Simulation summary

Task: estimate the r2SCAN result for tetragonal YTiS in P4/nmm.
Answer: volume per atom 20.8 Å^3/atom

Q: What does r²SCAN+D3(BJ) give for orthorhombic RbH2I in Pmmn?
A: The volume per atom is 27.2 Å^3/atom.